{"compound": "Ca8InN4", "space_group": "I4/m", "method": "DFT (r2SCAN)", "states at the Fermi level [per eV per atom]": 0.21}
{"compound": "Sr2AgIn5", "space_group": "Cmcm", "method": "DFT (r2SCAN)", "states at the Fermi level [per eV per atom]": 0.39}